| formula | case | functional | remark | energy relative to the rutile phase [meV per formula unit] |
|---|---|---|---|---|
| α-PbO2-type TiO2 with 4 Ga for Ti and 2 O vacancies in 8 formula units | lowest arrangement found, stress-free | HSE06 on r2SCAN+rVV10 geometries | the same calculation in r2SCAN+rVV10 missed its lab check; the rutile cell is probably only metastable; the α-PbO2-type cell is probably only metastable; the α-PbO2-type cell is partly reconstructed; these methods wrongly put other TiO2 phases below rutile; the α-PbO2-type cell's phonons weren't tested | -173.6 |